According to r²SCAN, Y8Ge5Sb in I-4, #82 has a volume of 25.3 Å³ per atom.
At the r2SCAN+rVV10 level, K3Ac2PuS6 in C2/m shows a mean Bader charge (K) of 0.81 e, a mean Bader charge (Ac) of 2.05 e, a mean Bader charge (Pu) of 1.85 e and a mean Bader charge (S) of -1.40 e.
According to r²SCAN, K3Au5In in Imma, #74 has an interband ε2 (0.5 eV) of 24, an interband ε2 (0.75 eV) of 17, an interband ε2 (1 eV) of 22, an interband ε2 (1.25 eV) of 26, an interband ε2 (1.5 eV) of 23 and an interband ε2 (2 eV) of 17.
According to r²SCAN, CsBa2ReO6 in R-3 has a quadrupole coupling size (Ba) of 53.0 MHz, a highest NQR line (Ba) of 26.5 MHz, a field gradient Vzz (Re) of -3.38 ×10²¹ V/m², a field gradient's asymmetry (Re) of 0.00, a quadrupole coupling size (Re) of 158 MHz and a highest NQR line (Re) of 47.5 MHz.
According to r²SCAN, WPd5Cu4 in P4/mmm, #123 has a field gradient Vzz (W) of 3.70 ×10²¹ V/m² and a field gradient's asymmetry (W) of 0.00.
According to r²SCAN, Sc3Sn5 in Fddd, #70 has a states at the Fermi level of 0.45 per eV per atom.
At the r²SCAN level, MgFeGa in P4/nmm, #129 shows a reflectance (450 nm) of 48 %, a reflectance (550 nm) of 51 %, a reflectance (633 nm) of 57 % and a reflectance (650 nm) of 57 %.
At the r²SCAN level, YSc3Al4 in Pmma, #51 shows a reflectance (450 nm) of 53 %, a reflectance (550 nm) of 54 %, a reflectance (633 nm) of 56 % and a reflectance (650 nm) of 55 %.
At the r²SCAN level, La3NiPt in P2_1/m, #11 shows a net spin moment (with spin-orbit coupling) of 0.13 μB per formula unit.
At the r²SCAN level, Sr2Ca3Ga4 in P2_1/c, #14 shows an energy of formation of -0.45 eV per atom.
According to r²SCAN, Cs2RbRuO4 in C2 has a net moment of 0.00 μB per atom.
At the r2SCAN shifted to the HSE06 gap level, Rb4Sr3UO8 in R-3m, #166 shows a refractive index at 589 nm (across c) of 1.87 and a refractive index at 589 nm (along c) of 1.82.